First-principles data

gas-phase dissociative electron attachment e⁻ + Pt(CO)3(CNMe) → Pt(CO)3 + CNMe⁻ (as loosely held pieces), CNMe: methyl isocyanide by r2SCAN-D4//ωB97X-D3(BJ) (remark: not checked against measurements) → thermodynamic energy threshold E_thr at 0 K 1.11 eV
gas-phase dissociative electron attachment e⁻ + RuH(iPr-amd)(CO)2 → RuH(iPr-amd)(CO)⁻ + CO, iPr-amd: N,N'-diisopropylacetamidinato by B2GP-PLYP-D3(BJ)//ωB97X-D3(BJ) (remark: not checked against measurements) → thermodynamic energy threshold E_thr at 0 K 0.91 eV
gas-phase ion-pair formation e⁻ + YCl3(py) → YCl2(py)⁺ (rearranged) + Cl⁻ + e⁻, py: pyridine by B2GP-PLYP-D3(BJ)//ωB97X-D3(BJ) (remark: not checked against measurements) → thermodynamic energy threshold E_thr at 0 K 7.36 eV
gas-phase ion-pair formation e⁻ + Fe(CO)4(NMe3) → Fe(CO)4⁻ + NMe3⁺ + e⁻ by PBE0-D3(BJ)//ωB97X-D3(BJ) (remark: not checked against measurements; the double hybrid and the other functionals disagree) → thermodynamic energy threshold E_thr at 0 K 6.38 eV
the gas-phase dissociative ionization e⁻ + IrCp(NH3) → IrCp + NH3⁺ + 2 e⁻ by CCSD(T)//ωB97X-D3(BJ) (remark: not checked against measurements) → thermodynamic energy threshold E_thr at 0 K 11.77 eV
gas-phase dissociative ionization e⁻ + LaCl2(OtBu) → LaCl2 + OtBu⁺ (rearranged) + 2 e⁻ by CCSD(T)//ωB97X-D3(BJ) (remark: not checked against measurements) → thermodynamic energy threshold E_thr at 0 K 11.15 eV
gas-phase dissociative electron attachment e⁻ + Y(OH)(OEt)2 → Y(OH)(OEt) + OEt⁻ by CCSD(T)//ωB97X-D3(BJ) (remark: not checked against measurements) → thermodynamic energy threshold E_thr at 0 K 3.18 eV
gas-phase ion-pair formation e⁻ + La(OMe)3 → La(OMe)2⁺ + OCH3⁻ + e⁻ by CCSD(T)//ωB97X-D3(BJ) (remark: not checked against measurements) → thermodynamic energy threshold E_thr at 0 K 7.90 eV
gas-phase dissociative ionization e⁻ + SbCl2(NEt2) → SbCl2⁺ + NEt2 + 2 e⁻ by PBE0-D3(BJ)//ωB97X-D3(BJ) (remark: not checked against measurements) → thermodynamic energy threshold E_thr at 0 K 10.61 eV
gas-phase dissociative electron attachment e⁻ + Ti(SiMe3)(OMe)3 → Ti(SiMe3)(OMe)2 + OCH3⁻ by ωB97M-V//ωB97X-D3(BJ) (remark: not checked against measurements) → thermodynamic energy threshold E_thr at 0 K 2.87 eV
Pt(CO)3⁻ + PH3 channel of dissociative attachment to Pt(CO)3(PH3) in the gas phase by CCSD(T)//ωB97X-D3(BJ) (remark: not checked against measurements) → thermodynamic energy threshold E_thr at 0 K -0.57 eV
gas-phase dissociative electron attachment e⁻ + SeMe(OSiMe3) → SeMe⁻ + OSiMe3 by ωB97M-V//ωB97X-D3(BJ) (remark: not checked against measurements) → thermodynamic energy threshold E_thr at 0 K 1.10 eV